Simulation summary

Crystal	Space group	System	Method	Remark	Result
AbA/CaC/AcA/CbC/BcB-stacked 5-layer WSe$_{2}$	-	stacking notation starts at the bottom, capitals mark anions	HSE06 on r2SCAN+rVV10 geometries	not checked against measurements	conduction band edge at a fraction 0.53 of the path from Γ to K with respect to the vacuum level above the slab -3.647 eV; layer 1 character of the conduction-band minimum (bottom layer = 1) 8 %; layer 2 character of the conduction-band minimum (bottom layer = 1) 31 %; layer 3 character of the conduction-band minimum (bottom layer = 1) 37 %; layer 4 character of the conduction-band minimum (bottom layer = 1) 18 %; layer 5 character of the conduction-band minimum (bottom layer = 1) 6 %
amorphous HfO2 between TiN(001) electrodes with 5.2 more O per nm²	-	O atom (bonded to 2 Hf at 1.96 to 1.97 Å with an angle of 132°; 0.8 Å from the defect's centre; 2.8 Å into the amorphous HfO2 from the electrode's outer plane) at an O vacancy (2.1 Å into the amorphous HfO2 from the electrode's outer plane) in a stack	r2SCAN ΔSCF	atoms' shifts narrowly missed their lab check; one small model of the interface; the stack has a lower, rebuilt form; includes a wider rearrangement of the stack; atoms move off their sites	ΔBE (O 1s, same atom, with defect minus without) -0.69 eV
OH⁻ + OH channel of DEA to gaseous H$_{2}$O$_{2}$	-	parent molecule: hydrogen peroxide	CCSD(T)//ωB97X-D3(BJ)	not checked against measurements	E$_{th}$ (thermochemical, 0 K) 0.26 eV
wurtzite-structured Al$_{0.75}$Sc$_{0.25}$N(0001) thin film with zirconium (0001) top and bottom electrodes shorted together	-	8 cation monolayers, zigzag-chain minority-cation order, hcp Zr epitaxially strained to the film, single-domain state	r2SCAN+rVV10	the same calculation in HSE06 missed its lab check; an interface reacted	electron injection barrier at the electrode from which the polarization points away 0.83 eV; n-type Schottky barrier with polarisation pointing towards the interface 1.78 eV; hole barrier height for polarization directed away from the interface 3.38 eV; p-type Schottky barrier with polarisation pointing towards the interface 2.43 eV
an adlayer of PF3 on Al/Rh-terminated RhAl(110)	-	1.01 nm² cell	RPBE//rev-vdW-DF2	not checked against measurements; a forced packing, past saturation	integral adsorption energy per adsorbate at 6.9 nm⁻² (negative if bound) 0.39 eV; integral adsorption energy per adsorbate at 7.9 nm⁻² (negative if bound) 1.24 eV
H$_{2}$S adsorbed on bare tetragonal SrTiO$_{3}$(001) with SrO termination	-	coverage 0.83 per nm², reacted: split into SH (on Sr) and H (on O), 1 S-H bond opened	ωB97M-V//r2SCAN+rVV10	not checked against measurements; the real surface's reconstruction is left out; other products may be lower	reactive adsorption energy from the gas (negative if exothermic) -1.98 eV
isolated tungsten adatom on an unsupported 2H-MoS$_{2}$ monolayer	-	-	r2SCAN+rVV10+SOC	the same atoms are lower as another defect; such values missed their lab check	(0/1-) level relative to the valence band maximum 1.70 eV; (0/1-) level's depth below the conduction band minimum 0.03 eV; (0/-1) charge transition level relative to the vacuum level -4.43 eV
3-atom Ir nucleus on a Pt(111) substrate	-	minimum-energy configuration found, non-reacted with the surface	r2SCAN+rVV10	this method missed its lab check; includes a change of the slab's own moment; the program warned about an electronic state	island binding energy per atom with respect to well-separated adatoms (> 0 if bound) 0.73 eV; detachment energy of one atom to an isolated adatom 1.20 eV
Mg-Pt-Al compound Mg$_{3}$Pt$_{2}$Al	Fd-3m	after r2SCAN structural relaxation	r2SCAN+SOC + Boltzmann transport with a constant relaxation time	the same calculation in r2SCAN missed its lab check on Hall coefficients for a constant mean free path	ordinary R$_{H}$ at 295 K (low-field limit, negative if electron-like) 1.03 ×10⁻¹⁰ m³/C
clean NiSi(010) slab (Miller indices referred to the Pnma cell with b shortest)	-	C atom (bonded to 3 H and C) of intact adsorbed EtOH, surface coverage 0.89 nm⁻²	r2SCAN ΔSCF on r2SCAN+rVV10 geometries	not checked against measurements; the thin slab distorts; the surface is metastable, as it has a lower form	initial-state part of the C 1s shift (relative to C bonded to 3 H and C in gaseous EtOH, after adding the adsorbate-free surface's work function) 1.47 eV
gaseous GeH2(thf)	-	thf: tetrahydrofuran	PBE0-D3(BJ)	-	closest Ge-H separation between the central atom and its ligands 1.591 Å; longest Ge–H distance from central atom to ligand 1.601 Å; d(Ge-O), centre to ligand 2.141 Å; intrinsic atomic orbital charge on the central Ge 0.06 e; Bader partial charge on the Ge centre 0.80 e
monoclinic HfO$_{2}$(001) slab confined between the (001) faces of two TaN electrodes	-	O atom (bonded to 2 Hf at 1.91 to 1.94 Å with an angle of 134°; 3.2 Å into the monoclinic HfO2(001) from the electrode's outer plane) in a stack	r2SCAN ΔSCF	atoms' shifts narrowly missed their lab check; one small model of the interface; the stack has a lower, rebuilt form; the oxide's binding energies are probably too high	O 1s BE (vs. E$_{F}$, calibrated to one measured line) 530.93 eV
aqueous-phase [Ga(C$_{5}$H$_{7}$O$_{2}$)(H$_{2}$O)$_{4}$]2+	-	octahedral, singlet, ligand bound by 2 carbonyl O; ligand, in any protonation state: acetylacetonate	B3LYP-D4/C-PCM with 12 explicit outer waters	-	mean bond length from Ga to the ligand's carbonyl O 1.961 Å; average Ga–OH₂ bond length 2.013 Å; number of hydrogen bonds donated to outer-sphere water molecules 8; number of H-bonds accepted by the solute from the outer waters 3
elementary step CH$_{3}$CH$_{2}$CH$_{2}$* → CH$_{3}$CHCH$_{2}$* + H* at the Co/Si-terminated (100) surface of CoSi	-	-	rev-vdW-DF2	-	r(C···H) of the scissile bond in the transition structure 1.57 Å; imaginary frequency of the transition state (magnitude, rigid slab) 797 cm-1; Bader charge on the adsorbate in the transition state (net) -0.16 e; zero-point energy correction to the forward activation energy -0.10 eV
polar orthorhombic (Pca21) ZrO$_{2}$ with Lu on 3.12% of the cation sites and Nb on 3.12% of the cation sites	-	zero stress, single Zr$_{30}$LuNbO$_{64}$ SQS, single domain, axis 1 ∥ long axis, axis 3 ∥ P (fluorite reference)	PBEsol	not checked against measurements	stiffness tensor element c$_{44}$ 81 GPa; stiffness tensor element c$_{55}$ 83 GPa; stiffness tensor element c$_{66}$ 119 GPa
bare Ru(0001) versus amorphous SiO2 with 4.1 Si-CH3 per nm²	-	initial uptake of RuO4 with no inhibitor, 10 Pa precursor partial pressure	transition-state theory on r2SCAN+rVV10 (no better than guessing on published processes)	this method missed its lab check on sticking probabilities; first steps on ideal surfaces, not a film's selectivity; one patch of a glass that a learned potential made; the slab may have a lower form; this approach missed its lab check on selectivity; uptake on Ru(0001) may be too high; uptake on methylated SiO2 may be too low	log10 of the uptake rate on Ru(0001) over that on methylated SiO2 (150 °C) 13.6; log10 of the uptake rate on Ru(0001) over that on methylated SiO2 (250 °C) 11.7; log10 of the uptake rate on Ru(0001) over that on methylated SiO2 (350 °C) 10.4
α-cristobalite SiO2(101) with 4.9 single silanols per nm²	-	etch step (*O)2SiF2 + NH3(g) → (*O)SiF2(NH2) + *OH (NH3 breaking the Si-O back bond; once the site has reacted with 1 HF), 1.63 nm² cell	transition-state theory on HSE06-D3(BJ)//r2SCAN+rVV10 with a ωB97M-V cluster correction	r2SCAN+rVV10 missed its lab check on barriers	log₁₀ of the barrier-crossing rate (s⁻¹ per free site) from the gas phase at 250 °C and 1 Torr -6.4; log₁₀ of the barrier-crossing rate (s⁻¹ per free site) from the gas phase at 600 °C and 1 Torr -3.0; common logarithm of the rate coefficient in s⁻¹ for crossing the barrier from the adsorbed state at 25 °C -12.6; common logarithm of the rate coefficient in s⁻¹ for crossing the barrier from the adsorbed state at 250 °C -2.1; common logarithm of the rate coefficient in s⁻¹ for crossing the barrier from the adsorbed state at 600 °C 3.5
Al solute atom at a CSL interface of Cu(111) and Mo(110)	-	1.11 nm² of interface per solute atom, supercell with 10:8 surface cells, rotation angle 5.3°, in-plane strains in Mo of 0.3% and -1.7%	r²SCAN	this method missed its lab check; an idealized interface, with no sites tried inside the Mo; the conductor would break within itself first	Rice-Wang change in work of separation per solute atom, solute on the Mo fracture surface (negative if embrittling) 0.58 eV; change in work of separation per unit area (solute on the Mo fracture surface) 0.08 J m⁻²
bare Mo(110) substrate	-	ordered monolayer of the phosphonic acid C18H39O3P (R-PO(OH)2 → RPO3* + H2, R = octadecyl), 4.77 molecules/nm², 1 per cell	r2SCAN+rVV10 on rev-vdW-DF2 geometries	not checked against measurements	ΔE$_{rxn}$ per molecule (vs uncoated surface + gas, negative if favourable) -4.84 eV; WF of the uncoated surface 4.76 eV
Ru	P63/mmc	open step along [1-100] on the (0001) surface, unreconstructed, one layer high, from the vicinal (1 1 -2 11) surface with terraces 7.4 Å wide, mean of two alternating steps	RPBE on rescaled PBEsol geometries	the same calculation in r2SCAN+rVV10 missed its lab check	formation energy per step-edge period 1011 meV; ledge energy per unit length 214.1 meV/Å
the aqueous reaction HCl + Al(OH)2(OAl(OH)2(H2O))(H2O) → AlCl(OH)2(H2O) + Al(OH)3(H2O)	-	undissociated molecules at 1 mol/L in pure water, no explicit solvent	ωB97M-V/SMD//B3LYP-D4	checked against only a few measurements	ΔG of reaction (25 °C) -2.1 kJ/mol; electronic reaction energy 8.5 kJ/mol
gas-phase ion-pair formation e⁻ + ZrCl2(OMe) → ZrCl2⁻ + OCH3⁺ (rearranged) + e⁻	-	-	r2SCAN-D4//ωB97X-D3(BJ)	not checked against measurements	E$_{th}$ (thermochemical, 0 K) 11.20 eV
transition state 1 of the Ge(SiH$_{3}$)(OH)$_{2}$-SiH$_{3}$ + H$_{2}$F$_{3}$⁻ reaction in water (Ge–Si scission, cluster model of SiGe)	-	3 further explicit waters, etchant at 1 mol/L, direct path with no adduct; at this point: Ge-F forms, Ge-Si breaks and H transfer	B3LYP-D4/C-PCM	-	Ge(central)–Si(leaving) bond length 3.638 Å; abs(ν$_{imag}$) 38 cm-1; length of the partially formed Ge-F bond 1.813 Å; angle between the forming bond and the leaving-group bond 159 deg
aqueous conversion of [Zn(C2O4)2(H2O)]²⁻ (trigonal bipyramidal, singlet, ligand bound by 4 carboxyl O) to [Zn(C2O4)2(H2O)2]²⁻ (octahedral, singlet, ligand bound by 4 carboxyl O)	-	balanced by liquid water; ligand, in any protonation state: oxalate	r2SCAN-D4/SMD//B3LYP-D4 with no outer waters	not checked against measurements	ΔG° at 25 °C 3.4 kJ/mol
amorphous InGaZnO_x (In/Ga/Zn molar ratio 2/1/1)	-	In atom (with a share of the trapped electrons; neighbours O at 2.10, 2.17, 2.24 and 2.35 Å; nearest metal In at 2.91 Å; 3.29 Å from the defect) at interstitial H (charge -1; as a hydroxyl; nearest metals Zn at 2.4 Å, Ga at 2.9 Å, In at 2.9 Å, In at 2.9 Å and In at 3.0 Å)	r2SCAN ΔSCF	not checked against measurements; a learned potential made the glass; it may ionize in a larger cell; metals trap two of the electrons, and in HSE06 such forms are almost never as stable as charge +1; without the cell's charged background, about 0.2 eV higher per unit of positive charge	In 3d binding energy relative to the average for indium in the defect-free film -0.60 eV
the gas-phase reaction CH3CH2SH + cyclo[OSiH2OSiH2] → CH3CH2SSiH2OSiH2OH	-	second reactant: a molecular model of a siloxane ring of two Si; surface modeled: silica	r2SCAN-D4//ωB97X-D3(BJ)	not checked against measurements	enthalpy of the singlet transition state relative to the separated reactants at 298 K 64.9 kJ/mol
the gas-phase dissociation InH2Cl → InHCl + H	-	-	r2SCAN-D4//ωB97X-D3(BJ)	not checked against measurements	BDE at 0 K 2.79 eV
TiN(001)/m-ZrO$_{2}$(010)/TiN(001) (+5.5 O/nm²)	-	O atom (bonded to 1 Ti at 2.01 Å and 3 Zr at 2.30 to 2.48 Å; 4.0 Å from the defect's centre; 2.1 Å into the monoclinic ZrO2(010) from the electrode's outer plane) at an O vacancy (2.0 Å into the monoclinic ZrO2(010) from the electrode's outer plane) in a stack	PBEsol ΔSCF on r2SCAN geometries	atoms' shifts narrowly missed their lab check; one small model of the interface; includes a wider rearrangement of the stack; atoms move off their sites; the defect has rebonded away from its first site	ΔBE (O 1s, same atom, with defect minus without) -0.19 eV; initial-state contribution to the O 1s core-level shift relative to the same atom without the defect -0.12 eV; contribution of final-state screening to the oxygen 1s XPS shift compared with the same atom without the defect -0.07 eV
InGaZnO4 (R3m) with Ta on 11.1% of the In sites (1.4×10²¹ cm⁻³)	-	crystal with Ga and Zn in separate layers, periodic array of neutral dopants, at the undoped r2SCAN lattice, no spin-orbit coupling	HSE06 on r2SCAN geometries	not checked against measurements	dopant scattering strength for electrons 1.51 eV from the band edge at scattering vector 0.73 Å⁻¹, as rms matrix element times cell volume 37 eV Å³
B-ditantalum pentoxide	C2/c	Ti interstitial defect (Ti$_{i}$)	r²SCAN	-	Bader charge of the Ti atom in charge state +4 2.33 e; Bader charge of the Ti atom in charge state +3 2.09 e
gas-phase dissociative electron attachment e⁻ + GeH3(NMe2) → GeH2(NMe2)⁻ + H	-	-	B2GP-PLYP-D3(BJ)//ωB97X-D3(BJ)	not checked against measurements	E$_{th}$ (thermochemical, 0 K) 1.84 eV
wurtzite Al0.67Sc0.33N with Y on 2.08% of the cation sites	-	stress-free, one quasi-random Al31Sc16YN48 cell	LDA	the same calculation in r2SCAN+rVV10 missed its lab check	ε$_{∞}$ perpendicular to c 5.44; optical dielectric constant along the c-axis 5.72